Task: estimate the r2SCAN result for Pt2Se3 (space group C2/m).
Answer: ΔHf -0.29 eV per atom

Q: What does r2SCAN give for Zr₄C₃ (100) (space group C2/m, monoclinic)?
A: The WF is 4.46 eV.